Simulation summary

Bi3Sb3S4Te5 in P1, sheet, 1 layer
functional: rVV10
hole mass (harmonic mean over directions): 0.359 m_e